Computed values

At the WC level, tetragonal Al2 Co1 Cu1 (space group No. 123) shows a ΔEf of -0.40 eV per atom.
At the DFT (PBEsol) level, hexagonal Au1 Hg1 La2 Si2 (space group No. 187) shows a ΔEf of -0.74 eV per atom.
At the r2SCAN meta-GGA level, Zr2Fe2In (space group P4/mbm) (remark: doubtful) shows a ΔEf of -0.19 eV per atom.
According to r2SCAN meta-GGA, BaCaAsBr (space group R-3m) has a ΔEf of -1.86 eV per atom.